SevenNet-l3i5 (machine-learned potential) run on Mg2YPO2 in I4/mmm, No. 139 finished: formation energy from the elements = -2.15 eV/atom
LDA run on Ag5SbS4 in Cmc21 (remark: doubtful: it includes the strain energy of another functional's geometry) finished: formation energy from the elements = -0.14 eV/atom
PBEsol run on Mg2Cd2Se3Te in P3m1, No. 156 (remark: doubtful: it includes the strain energy of another functional's geometry) finished: formation energy from the elements = -0.78 eV/atom
LDA run on alpha-Ti3AlC2 (remark: doubtful: it includes the strain energy of another functional's geometry) finished: formation energy from the elements = -0.83 eV/atom
revTPSS run on wurtzite InSb (remark: doubtful: it includes the strain energy of another functional's geometry) finished: formation energy from the elements = -0.02 eV/atom; vs expt.: InSb (ZnS type, F-43m): formation enthalpy -30.7 kJ/mol (298 K)
rSCAN run on Zr2S3Se in P3m1, No. 156 (remark: doubtful: it includes the strain energy of another functional's geometry) finished: formation energy from the elements = -1.74 eV/atom
MACE-MPA-0 (machine-learned potential) run on Ba2CuO2Br in R-3m, No. 166 finished: formation energy from the elements = -2.17 eV/atom
AM05 run on RuPtMn2 in F-43m, No. 216 (remark: not the ground state; doubtful: it includes the strain energy of another functional's geometry) finished: formation energy from the elements = 0.27 eV/atom
PBE run on Hg4SbB3O10 in Cm, No. 8 finished: formation energy from the elements = -1.24 eV/atom
PBEsol run on Hf2Sn2S7Se in Cm finished: formation energy from the elements = -0.93 eV/atom
PET-OMat-S (machine-learned potential) run on W3MoN4 in P3m1, No. 156 finished: formation energy from the elements = -0.19 eV/atom
PBE run on GeScSbSe4 in I-4m2, No. 119 (remark: doubtful: it includes the strain energy of another functional's geometry) finished: formation energy from the elements = -0.65 eV/atom